La10Zn6O21 (P21) by r²SCAN+U → net magnetization 0.00 μB per atom
RhIr4 (I4/m) by DFT (r2SCAN) → formation energy -0.02 eV per atom
ScTiCu2As3 (R3m) by DFT (r2SCAN) → modulus of elasticity in shear 52 GPa, elastic modulus 134 GPa
LuHf2ZrN5 (Cmcm), (130) surface by DFT (r2SCAN) (remark: may be polar) → surface energy 1.90 J/m²